{"compound": "TaSiC2", "space_group": "R3m", "method": "PBEsol", "formation energy from the elements [eV per atom]": 0.09}
{"compound": "Rh2GeSi", "space_group": "Pmn21", "method": "PBE", "mean atomic volume [Å³ per atom]": 14.8}
{"compound": "Au-Zn compound AuZn", "space_group": "P63/mmc", "method": "PBEsol", "average DOS within approximately ±0.2 eV of the Fermi level [states/eV per atom]": 0.259, "average Fermi velocity [10⁵ m/s]": 10.57}
{"compound": "Hf2Ti7", "space_group": "Amm2", "method": "LDA", "calculated E_g [eV]": 0.00}
{"compound": "bcc Fe", "space_group": "Im-3m", "system": "(111) surface, 6.6 Å film", "method": "PBE", "average distance from each atom to its closest neighbor [Å]": 2.399, "extent of the slab's atomic coordinates along the surface normal [Å]": 5.611, "minimum nearest-neighbour distance [Å]": 2.389}
{"compound": "boron nitride", "space_group": "Fmm2", "system": "freestanding sheet, thickness 1 layer", "expt.": "BN (cubic, F-43m): electron affinity = -0.3 eV", "method": "revPBE", "E_vac − E_CBM [eV]": 1.09}
{"compound": "NiPd", "space_group": "R-3m", "system": "(11-20) surface, 4.0 Å film", "method": "PBE", "workfunction [eV]": 4.64}
{"compound": "Mn-Fe-Co compound MnFeCo", "space_group": "P3m1", "method": "MEAM (force field)", "mean atomic volume [Å³ per atom]": 11.7}
{"compound": "IrCoSi2", "space_group": "P21", "system": "(100) surface, 9.2 Å film", "method": "PBE", "average distance from each atom to its closest neighbor [Å]": 2.321, "extent of the slab's atomic coordinates along the surface normal [Å]": 8.192, "minimum nearest-neighbour distance [Å]": 2.272}
{"compound": "RhGe", "system": "(100) film, about 9 Å thick", "method": "PBE", "average DOS within approximately ±0.2 eV of the Fermi level [states/eV per atom]": 0.666}
{"compound": "tungsten molybdenum rhenium sulfide W2MoReS8", "space_group": "Pm", "method": "PBE+D3(BJ)", "a-axis lattice constant [Å]": 7.033, "b lattice parameter [Å]": 3.143, "c [Å]": 9.416, "crystal density [g/cm^3]": 7.319, "average distance from each atom to its closest neighbor [Å]": 2.401, "conventional unit cell angle β [deg]": 98.92}
{"compound": "β-NaFeO2-type lithium indium diselenide", "expt.": "band gap = 2.86 eV (orthorhombic, direct)", "method": "PBE", "calculated widest gap in the density of states around E_F [eV]": 1.637, "calculated ε(lowest unoccupied) − ε(highest occupied) [eV]": 1.637}
{"compound": "CoCu2S4", "space_group": "Imma", "method": "LDA", "average DOS within approximately ±0.4 eV of the Fermi level [states/eV per atom]": 0.704}
{"compound": "In2S3", "space_group": "R-3m", "system": "sheet, 1 layer", "method": "r2SCAN+D3(BJ)", "cleavage energy [J m⁻²]": 0.29}
{"compound": "Cu-Pt-Ni compound Cu6PtNi", "space_group": "P-6m2", "method": "PET-OMat-S (machine-learned potential)", "C44 [GPa]": 40.62, "maximum zone-centre phonon frequency ω_max of the modelled cell [cm-1]": 242.8, "Poisson's ratio (Hill)": 0.357, "polycrystalline longitudinal elastic wave velocity v_l [km s⁻¹]": 4.599, "aggregate shear-wave velocity V_S [km s⁻¹]": 2.170, "Θ_D (elastic) [K]": 315.4}
{"compound": "SnPbSSe(11-20) slab", "space_group": "R3m", "system": "8.4 Å thin film", "method": "HSE06", "ionization potential [eV]": 4.74}
{"compound": "tantalum niobium nitride TaNbN2", "space_group": "Imm2", "system": "(100) slab, 4.4 Å thin film", "method": "WC", "remark": "doubtful: it includes the strain energy of another functional's geometry", "specific surface energy [J m⁻²]": 3.50}
{"compound": "GaInNAs", "space_group": "P3m1", "method": "PBEsol+D3", "average DOS within approximately ±0.4 eV of the Fermi level [states/eV per atom]": 0.294}
{"compound": "SnGe2SiO8", "space_group": "P2", "system": "neutral vacant Ge site (site 2 of 2), supercell size: 24 atoms", "method": "PBEsol", "cell spin magnetic moment [μB]": 4.001, "largest local magnetic moment (spin contribution) [μB]": 0.456}
{"compound": "GaInPAs", "space_group": "R3m", "system": "S atom occupying a P lattice site, 1 in every 7 substituted", "method": "PBEsol+D3(BJ)", "remark": "doubtful: it includes the strain energy of another functional's geometry", "energy of substitution [eV]": -0.06}
{"compound": "InGaP2", "space_group": "P3m1", "system": "neutral In-on-P antisite (next to 3 Ga and 1 In), 36-atom cell, from the pure elements", "method": "r²SCAN", "remark": "doubtful", "energy of formation [eV]": 2.71}
{"compound": "yttrium orthoaluminate(11-20) slab", "space_group": "R-3c", "system": "5.3 Å thin film", "method": "r²SCAN", "E_vac − E_CBM [eV]": 1.94}
{"compound": "barium hafnium telluride BaHfTe3", "space_group": "Pnma", "system": "(100) slab, 12.0 Å thin film", "method": "PBE0@PBE", "ionization potential [eV]": 5.76}
{"compound": "titanium tungsten carbide TiWC", "space_group": "P3m1", "system": "(11-20) slab, 7.5 Å thin film", "method": "PBEsol", "workfunction [eV]": 3.71}